First-principles data

We ran GGA-PBEsol on 6H-SiC (P63mc) (started as P63mc) and found that its energy difference ΔE with respect to the R3m phase is -0.81 meV/atom.
We ran GGA-PBEsol on BaTiO3 (Amm2) and found that its energy difference ΔE with respect to the R3m phase is 0.33 meV/atom.
We ran TPSS on hexagonal bismuth antimonide (P6₃/mmc) and found that its energy difference ΔE with respect to the R3m phase is 88.55 meV/atom.
When hexagonal SiSn (P6₃mc) (initial symmetry P63mc, configuration 2) is calculated with GFN1-xTB (tight binding), the energy difference ΔE with respect to the R3m phase is 4.80 meV/atom.
We ran LAK on 4H-zinc sulfide (P6₃mc) (initially P63mc) (remark: doubtful: it includes the strain energy of another functional's geometry) and found that its energy difference ΔE with respect to the R3m phase is 1.30 meV/atom.
We ran r2SCAN+rVV10 on tetragonal MgCdTe₂ (I4̄2d) and found that its energy difference ΔE with respect to the R3m phase is 0.00 meV/atom.
We ran DFT-LDA on monoclinic potassium niobate (C2/m) (remark: doubtful: it includes the strain energy of another functional's geometry) and found that its energy difference ΔE with respect to the R3m phase is 121.8 meV/atom.
When spinel magnesium gallate (Fd3̄m) is calculated with GGA-PBE (remark: doubtful: it includes the strain energy of another functional's geometry), the energy difference ΔE with respect to the R3m phase is -31.43 meV/atom.
When CdZnSe2 (P-4m2) is calculated with GGA-PBE, the energy difference ΔE with respect to the R3m phase is -11.20 meV/atom.
When rhombohedral Pb₂SSe (R3̄m) is calculated with DFT-LDA (remark: doubtful: it includes the strain energy of another functional's geometry), the energy difference ΔE with respect to the R3m phase is -298.6 meV/atom.
When orthorhombic CaBi₂O₄ (Imma) is calculated with GGA-PBE, the energy difference ΔE with respect to the R3m phase is -22.34 meV/atom.
We ran PET-MAD-S 1.6 (machine-learned potential) on AgInTe2 (P4/mmm) and found that its energy difference ΔE with respect to the R3m phase is 88.55 meV/atom.
We ran GGA-PBEsol on tetragonal CdZnS₂ (P4̄m2) and found that its energy difference ΔE with respect to the R3m phase is -15.29 meV/atom.
We ran r²SCAN on 2H-tungsten disulfide (P6₃/mmc) (remark: doubtful: it includes the strain energy of another functional's geometry) and found that its energy difference ΔE with respect to the R3m phase is -1.36 meV/atom.